Calculated properties

Q: What does N12 give for La (space group I4/mmm)?
A: The N(E) within ~0.4 eV of EF is 2.121 states/eV per atom and the frequency of the highest optical mode at Γ in the computed cell is 121.0 cm-1.

Q: What does rev-vdW-DF2 give for Hf2WS2Se4 (space group P3m1) (-1.2% uniaxial strain along [1-100])?
A: The calculated Eg is 0.00 eV.

Task: estimate the DFT-HSE06 result for tetragonal HfZrPt2AlBi (space group I-4) (-1% axial strain in the [001] direction).
Answer: calculated Eg^dir 1.172 eV

Q: What does HSE06+SOC give for Cs3ScF6 (space group Fm-3m)?
A: The calculated Eg is 8.28 eV.

Task: estimate the DFT-r2SCAN result for HfAuCuIn (space group F-43m) (on the lattice of HfPdCuIn).
Answer: N(E) within ~0.2 eV of EF 0.309 states/eV per atom, shear modulus (VRH average) 42.94 GPa, aggregate Young's modulus Y (VRH) 119.3 GPa, elastic stiffness constant C11 201.1 GPa, elastic stiffness constant C12 167.5 GPa and elastic stiffness constant C44 78.91 GPa

Task: estimate the DFT-PBEsol result for monoclinic SbInO3 (space group Cm) (remark: doubtful: it relaxed to a cell whose proportions differ from the given one's by over 8%).
Answer: lowest zone-centre optic mode frequency (negative when imaginary) 125.3 cm-1, relative permittivity εr (electronic contribution, averaged over directions) 4.492, strong optical absorption onset E_onset at 10 μm⁻¹ 3.707 eV, reflectance R at λ = 589 nm 15.71 %, n(589 nm) 2.313 and Im(ñ) at 589 nm 0.000

Q: What does DFT-PBEsol give for Na3TeF (space group Pm-3m) (+1.5% biaxial strain in the (001) plane, other dimensions held)?
A: The average electron effective mass is 0.23 m_0.

Q: What does DFT-PBEsol give for FeSi-type PtAl?
A: The N(E) within ~0.2 eV of EF is 0.207 states/eV per atom.

Task: estimate the DFT-PBEsol result for monoclinic InAl2As3 (space group Cc).
Answer: heat of formation -0.35 eV per atom

Q: What does rev-vdW-DF2 give for cubic Ta5W3 (space group Im-3m)?
A: The heat of formation is -0.06 eV per atom.

Task: estimate the DFT-HSE06 result for chalcopyrite copper aluminium disulphide (strained +2.25% in shear between [100] and [001]) (remark: doubtful: the result may have an error that comes from the set-up or the analysis).
Answer: average electron effective mass 0.30 m_0
As measured, unstrained CuAlS2 (I-42d) has an electron mass of 0.12 m_e (single crystal, exciton reflectivity analysis).

Q: What does DFT-HSE06 give for NbV3Mo2Si2 (space group Pmm2)?
A: The N(E) within ~0.2 eV of EF is 0.308 states/eV per atom.

Task: estimate the DFT-HSE06 result for Cu2HgSnSe4 (space group I-4).
Answer: calculated Eg 0.25 eV
Experiment gives Cu2HgSnSe4 (stannite, I-42m) a band gap of 0.17 eV (300 K, direct).

Q: What does BLYP give for trigonal HfMn3Ga8 (space group P3m1)?
A: The N(E) within ~0.4 eV of EF is 0.496 states/eV per atom, the spin polarisation near the Fermi level is -9.43 % and the maximum atom-resolved spin moment is 3.598 μ_B.

Task: estimate the DFT-HSE06 result for tetragonal Mg4In3Ge (space group P4/mmm) (remark: doubtful: it includes the strain energy of another functional's geometry).
Answer: heat of formation -0.10 eV per atom

Task: estimate the DFT-r2SCAN result for monoclinic Ga3B2As4Sb (space group Cm).
Answer: mh* (harmonic average over directions) 0.160 m_0

Q: What does HSE06+D3(BJ) give for monoclinic SbP5 (space group Cm) (remark: doubtful: it includes the strain energy of another functional's geometry)?
A: The heat of formation is 0.12 eV per atom.

Task: estimate the SevenNet-0 (machine-learned potential) result for rhombohedral TaIr3O8 (space group R-3).
Answer: bulk modulus 265 GPa

Task: estimate the DFT-r2SCAN result for rhombohedral Ge3Si6C (space group R3m) (-1% isotropic strain within the (0001) plane).
Answer: strain perpendicular to the (0001) plane 0.385 %

Task: estimate the DFT-r2SCAN result for orthorhombic HfTi2B4 (space group Immm) (remark: without LO-TO splitting).
Answer: highest phonon wavenumber at q = 0 (without LO–TO splitting) 790 cm-1

Task: estimate the r2SCAN+SOC result for tetragonal UCo2Ge2 (space group P4/mmm) (remark: doubtful).
Answer: N(E) within ~0.4 eV of EF 0.718 states/eV per atom, maximum atom-resolved spin moment 2.114 μ_B and maximum absolute local orbital moment 1.198 μ_B

Q: What does DFT-r2SCAN give for orthorhombic La2MgN3 (space group Immm)?
A: The calculated density is 5.927 g/cc, the mean nearest-neighbor separation is 2.208 Å, the a-axis length is 3.604 Å, the unit-cell parameter b is 4.063 Å, the cell parameter along the c axis is 13.17 Å and the mean distance d_avg of the 4 nearest atoms from the Mg site is 2.107 Å.

Q: What does HISS give for HfPdNiAl (space group F-43m) (remark: without LO-TO splitting)?
A: The highest phonon wavenumber at q = 0 (without LO–TO splitting) is 259 cm-1.

Q: What does rev-vdW-DF2 give for SiSSe (space group P21/c) (+1% uniaxial strain along [001])?
A: The volume is 24.9 A^3/atom.

Task: estimate the r2SCAN+D3(BJ) result for monoclinic ordered TiSe1.25S0.75 (space group Pm).
Answer: heat of formation -1.41 eV per atom

Q: What does M06-HF give for Cd4S3Te (space group Cmmm)?
A: The calculated Eg is 5.03 eV.

Q: What does DFT-PBEsol give for triclinic TeSe3O (space group P1) (biaxially strained by +3% in the (001) plane, cell otherwise fixed)?
A: The average electron effective mass is 0.69 m_0.

Q: What does DFT-PBEsol give for monoclinic MnRh2Cu6 (space group C2/m)?
A: The mean distance d_avg of the 12 nearest atoms from the Cu site is 2.565 Å.

Task: estimate the DFT-r2SCAN result for tetragonal caesium uranate (space group I4/mmm) (+2.25% isotropic strain within the (001) plane).
Answer: calculated Eg 2.01 eV

Q: What does MS2 give for tetragonal BaMnAs (space group P4/nmm) (remark: doubtful: it includes the strain energy of another functional's geometry)?
A: The heat of formation is -0.59 eV per atom.

Task: estimate the DFT-HSE06 result for Pb2CoWO6 (space group C2/m).
Answer: maximum atom-resolved spin moment 2.732 μ_B

Q: What does DFT (LDA) give for rhombohedral Pt3PdTe8 (space group R-3m) (remark: doubtful: it includes the strain energy of another functional's geometry)?
A: The heat of formation is -0.26 eV per atom.